Simulation summary

Compound  Space group  System  lab value  Functional  Remark  Result
CuSbF6  R-3  -  -  PBEsol+DMFT  -  largest lasting moment of a d shell in the paramagnet 0.775 μB; largest instantaneous moment of a d shell 0.994 μB
NpP (neptunium phosphide)  P6₃/mmc  -  NpP (NaCl type, Fm-3m): ordered moment = 2.3 μB (for Np, larger of two moments in 3+3- structure)  r²SCAN-L  doubtful: it relaxed to a cell whose proportions differ from the given one's by over 8%  density of states within about 0.2 eV of the Fermi level 0.421 states/eV per atom; mean Fermi velocity 1.314 10⁵ m/s; spin polarisation near the Fermi level 98.67 %; largest spin moment on one atom 3.872 μB; energy relative to the rocksalt structure 67.26 meV/atom
MoIr3  P63/mmc  -1.5% biaxial strain in the (0001) plane  -  DFT (PBEsol)  -  energy relative to the unstrained cell 16.03 meV/atom; mean in-plane stress, positive in tension -12.42 GPa
PuS  Pm-3m  -  -  DFT (r2SCAN)  -  density of states within about 0.2 eV of the Fermi level 0.717 states/eV per atom; mean Fermi velocity 2.351 10⁵ m/s; spin polarisation near the Fermi level 93.09 %; largest spin moment on one atom 5.678 μB
Zr3GeO8  I-42m  +0.8% uniaxial strain along [001]  -  hybrid DFT (HSE06)  -  calculated band gap 5.79 eV
FeCo₂Pt₅  Imma  -  -  EAM (force field)  -  bulk modulus 255 GPa
RuFe₂ZnC  P4/mmm  -  -  DFT (PBEsol)  -  orbital moment of the most magnetic element 0.060 μB; Poisson's ratio (Hill average) 0.287; longitudinal speed of sound in a polycrystal 6.704 km/s; transverse speed of sound in a polycrystal 3.663 km/s; elastic Debye temperature 542.8 K
Sn₅SSe₃Te  I4mm  -1% [001] uniaxial strain  -  DFT (r2SCAN)  -  energy relative to the unstrained cell 0.722 meV/atom; uniaxial stress, positive in tension -0.774 GPa
TaMo6Cr  C2/m  C2/m order  -  hybrid DFT (HSE06)  doubtful: it includes the strain energy of another functional's geometry  energy relative to the Cmmm order -17.42 meV/atom
RhNiAgIr₃  Amm2  -  -  DFT (PBEsol)  -  energy of formation 0.38 eV per atom
Gd₆TaO₁₂  R3̄  -  -  MACE-MPA-0 (machine-learned potential)  without LO-TO splitting  top optical phonon 702 cm⁻¹
Ta5Sb  Cmmm  -  -  DFT (LDA)  -  calculated band gap 0.00 eV
In₆As₅Sb  P3m1  -  -  DFT (PBEsol)  -  bulk modulus 53 GPa
Zn₄SeSTe₂  Aem2  -  -  PET-MAD-S 1.6+D3(BJ) (machine-learned potential)  -  volume 24.1 Å³ per atom
MgZn4STe4  I-4m2  -  -  SevenNet-l3i5 (machine-learned potential)  -  shear modulus (Hill average) 19.77 GPa; Young's modulus (Hill average) 52.00 GPa; elastic constant C11 77.94 GPa; elastic constant C12 22.48 GPa; elastic constant C13 39.21 GPa; elastic constant C33 63.48 GPa
BaDyO₆I  P312  -  -  SevenNet-0 (machine-learned potential)  -  shear modulus (Hill average) 30.33 GPa; Young's modulus (Hill average) 79.54 GPa; elastic constant C11 152.0 GPa; elastic constant C12 85.03 GPa; elastic constant C13 40.88 GPa; elastic constant C33 69.95 GPa
Cs₃RhCl₆  R3̄  -  -  evGW@r²SCAN  -  calculated smallest direct gap 5.391 eV
NdGaO₃ (neodymium gallium oxide)  Pm3̄m  -  -  MACE-MPA-0 (machine-learned potential)  -  energy of formation -2.68 eV per atom
Ti2TaNbRu2Al10  I4/mmm  -  -  PBEsol+SOC  -  calculated band gap 0.00 eV
chalcopyrite CdSnAs2  I-42d  +3% biaxial strain in the (001) plane  -  hybrid DFT (HSE06)  -  volume 29.0 Å³ per atom
C₂₂H₃₂Te₄  P1̄  -  -  rVV10  doubtful: the gap is so narrow that the bands may be inverted  hole mass (harmonic mean over directions) 1.266 m_e
Ga₄Al₃As₇  R3  at p = 4 GPa  -  SOGGA  -  calculated band gap 1.17 eV
In₃Ga₃Se₄Te₂  -  two-dimensional crystal  -  DFT (PBEsol)  -  calculated band gap 1.23 eV
Ag7Cu  I4/mmm  -  -  vdW-DF3-opt2  -  calculated band gap 0.00 eV
Ru₃GaC  Pm3̄m  fixed Co₃GaC cell  -  AM05  -  density of states within about 0.2 eV of the Fermi level 0.735 states/eV per atom
Ta2PdS6  C2/m  +2% biaxial strain in the (100) plane  -  N12  -  density of states within about 0.2 eV of the Fermi level 0.080 states/eV per atom
ZrSn2PtSe8  P2/m  at 3 GPa  -  optB88-vdW  -  calculated band gap 0.00 eV
Zn₃Pb₅S₈  Pm  -  -  hybrid DFT (HSE06)  -  volume 27.1 Å³ per atom
CuCl (copper monochloride)  F4̄3m  fixed CuBr cell  unstrained CuCl (F-43m): band gap = 3.4 eV (direct)  PBE0  -  calculated smallest direct gap 2.147 eV
ordered BaGa₀.₅Al₀.₅  R3m  -  -  DFT (PBEsol)  -  volume 38.4 Å³ per atom
Mn (elemental manganese)  Fm3̄m  at p = 10 GPa  -  CHGNet 0.3.0 (machine-learned potential)  -  enthalpy relative to the P63/mmc structure 2.13 meV/atom
SiH4  I-43m  -1.6% biaxial strain in the (111) plane  -  MACE-MPA-0+D3(BJ) (machine-learned potential)  -  volume 12.1 Å³ per atom